Simulation summary

Formula  Symmetry  Theory  B0 [GPa]
Zn3CdTe3Se  R3m, no. 160  Stillinger-Weber (force field)  59